DFT results

crystal & symmetry & system & functional & remark & result \\
\hline
gas-phase dissociative electron attachment e⁻ + Al(OEt) → Al + OEt⁻ & - & - & PBE0-D3(BJ)//ωB97X-D3(BJ) & not checked against measurements & minimum energy thermochemically required for the reaction at 0 K 3.30 eV \\
a free-standing (100) film of 6 cation layers cut from brookite (Pbca) TiO2 & - & indexed on a 9.2 × 5.4 × 5.1 Å cell, with 1 NH3 taken up on each face per 28 Å² cell & r2SCAN+rVV10 & not checked against measurements; sensitive to the arrangement of H; the k-mesh can miss a band edge & mean electron affinity χ of the two faces, referenced to the bulk conduction band minimum 3.41 eV \\
a-In–Ga–Zn–O with cation ratio In:Ga:Zn = 5:1:3 & - & O atom (bonded to 2 In and 1 Ga; 1.71 Å from the defect) at interstitial H (charge +1; as a hydroxyl; nearest metals Zn at 2.3 Å, Zn at 2.6 Å, In at 2.6 Å, In at 2.6 Å and Ga at 2.8 Å) & LAK on r2SCAN geometries & such values missed their lab check; a learned potential made the glass & ¹⁷O NMR quadrupolar coupling parameter C_Q 3.26 MHz \\
transition state of the gas-phase protolysis Ir(C2H4)2Cp + CH3OH → Ir(C2H4)2(CH3O) + CpH & - & singlet path & ωB97X-D3(BJ) & - & imaginary frequency magnitude 693 cm-1; Hirshfeld charge of the first reactant fragment 0.05 e \\
a-In–Ga–Zn–O with cation ratio In:Ga:Zn = 5:1:6 & - & Ga atom (neighbours O at 1.82, 1.84 and 1.95 Å; nearest metal Zn at 2.69 Å; 2.47 Å from the defect) with the most spin in its sphere at an O vacancy holding one H (charge 0; as H on metal; the missing O was bonded to 3 In and 1 Ga; nearest metals In at 2.2 Å, Ga at 2.5 Å, In at 2.7 Å, In at 2.9 Å and Zn at 3.4 Å) & r2SCAN & not checked against measurements; a learned potential made the glass; it may ionize in a larger cell; this method's Ga and In couplings were 30 to 70% too small in two measured radicals; the isotropic part lacks core polarization; this form is never the stable one in HSE06 & A$_{iso}$(⁶⁹Ga) 1196 MHz; principal ⁶⁹Ga hyperfine coupling constant of smallest magnitude 1141 MHz; intermediate-magnitude ⁶⁹Ga A-tensor principal component 1146 MHz; gallium-69 principal hyperfine parameter A of largest magnitude 1302 MHz \\
the reaction HBr* → Br* + H* on Si-terminated tetragonal WSi2(112) & - & - & r2SCAN+rVV10//rev-vdW-DF2 & the same calculation in rev-vdW-DF2 missed its lab check & activation energy (E$_{a}$) relative to the adsorbed reactant state 0.01 eV; E$_{TS}$ relative to the gas-phase reactant -0.30 eV \\
low-density a-InGaZnO$_{4}$ model with ρ = 5.53 g·cm⁻³ & - & O atom (bonded to 2 In and 1 Ga; 3.89 Å from the defect) at interstitial H (charge -1; as H on metal; nearest metals Zn at 1.6 Å, Zn at 2.0 Å, Zn at 2.6 Å, Ga at 3.1 Å and Ga at 3.2 Å) & r2SCAN & not checked against measurements; a learned potential made the glass; usually not the lowest form at this charge; without the cell's charged background, about 0.2 eV higher per unit of positive charge; with the core hole its sign may differ & initial-state O 1s core-level binding energy shift relative to the O average in the defect-free film -0.39 eV; initial-state ΔBE(O 1s) vs. the same atom without the defect -0.01 eV \\
Pt(MeCp)Me3 adsorbed on Si0.5Ge0.5(100), with OH on each dimer's Si and H on its Ge, on alternate sides of the row & - & coverage 0.82 per nm², intact & r2SCAN+rVV10 & not checked against measurements; one random arrangement of the alloy & binding energy to the surface (negative if bound) -0.78 eV \\
BN & F-43m & Al on B's site at the intrinsic stacking fault on (111), charge 0 & r2SCAN & - & Bader charge of Al at the site nearest the fault plane 2.52 e; nearest-neighbour distance of Al at the site closest to the fault plane 1.755 Å; Bader charge on Al in the bulk-like region far from the fault 2.51 e; distance between Al and its closest neighboring atom, far from the fault 1.748 Å; V$_{rel}$ (far from the fault) 8.3 Å^3 \\
monoclinic HfO$_{2}$ & - & titanium–fluorine defect pair (Ti$_{\mathrm{Hf}}$–F$_{\mathrm{i}}$), in its lowest form at each charge & DD-r2SCAN & the supercell may bias an open shell's anisotropy; not checked against measurements & lowest diagonal component of the elastic dipole tensor in its principal axes, for charge state -2 and a Fermi level at the valence band edge (positive if it swells the crystal) -1.8 eV; middle eigenvalue of the elastic dipole tensor, charge state -2, E$_{F}$ at the valence band maximum (positive for lattice expansion) 3.0 eV; largest elastic dipole eigenvalue at charge -2, Fermi energy at the valence-band maximum (positive if the lattice expands) 6.7 eV \\
NiSi$_{2}$ & Fm$\bar{3}$m & self-supporting film (orientation (111), thickness 3.11 nm), 30 atomic layers, both faces Si-terminated and cut 0.78 Å above the next Ni layer & RPBE on rescaled r2SCAN geometries & not checked against measurements & per-atom excess energy E$_{exc}$ vs. bulk (0 K) 0.048 eV atom⁻¹; energy relative to bulk, normalised to the nominal surface area (T = 0 K) 0.89 J m-2 \\
baddeleyite (ZrO$_{2}$) & - & iridium at the zirconium position (IrZr), in its lowest form at each charge & DD-r2SCAN & the spin is unsure; not checked against measurements & (+/0) defect level above the top of the valence band 2.07 eV; shift per unit pressure of the (+1/0) defect level measured from the valence band edge, E$_{T}$ − E$_{V}$ 1 meV/GPa; linear pressure coefficient of E$_{CBM}$ − ε(+1/0) 0 meV/GPa \\
gaseous HfCp(OH) & - & name: (cyclopentadienyl)(hydroxo)hafnium & B2GP-PLYP-D3(BJ)//ωB97X-D3(BJ) & not checked against measurements & IP_vert 6.22 eV; adiabatic IP 5.99 eV \\
missing O atom with N added, near the boundary of amorphous SiO$_{2}$ on amorphous InGaZnO$_{4}$ & - & 3.3 Å into the amorphous InGaZnO4 from interface 1 & TASK & one site in one model; a metastable level in HSE06; the glass itself may hold the carrier; the same calculation in HSE06 missed its lab check & defect level (0/-1) above E$_{V}$ of a-InGaZnO$_{4}$ 0.94 eV \\
bare TiN(100) & - & inhibitor layer of chlorotrimethylsilane (bound by SiMe3Cl → SiC3H9* + Cl*), 1.78 nm² cell & RPBE//r2SCAN+rVV10 & r2SCAN+rVV10 missed its lab check on layers' densities and losses; its electronic state is in doubt & areal density at saturation (limit: no sites left, or further molecules bound more than 0.5 eV less strongly than the first) 1.1 molecules per nm² \\
CaAg & Cmcm & (011) top surface, current in that plane and perpendicular to [100], single crystal with fully diffuse surfaces & r2SCAN + a Boltzmann size-effect model & not checked against measurements; its bulk resistivity comes from a calculation that missed its lab check & electrical resistivity at T = 295 K for a square cross-section interconnect line with 5 nm width 42.3 μΩ·cm; electrical resistivity at T = 295 K for a square cross-section interconnect line with 10 nm width 27.5 μΩ·cm; electrical resistivity at T = 295 K for a square cross-section interconnect line with 20 nm width 19.9 μΩ·cm \\